1. MoPt₂Cu (I4/mmm): vdW-DF-C09 density of states within about 0.2 eV of the Fermi level 0.821 states/eV per atom, mean Fermi velocity 3.047 10⁵ m/s
2. FePt5Zn4 (P4/mmm): r2SCAN+rVV10 density of states within about 0.2 eV of the Fermi level 0.324 states/eV per atom, spin polarisation near the Fermi level -33.78 %, largest spin moment on one atom 3.365 μB, orbital moment of the most magnetic element 0.066 μB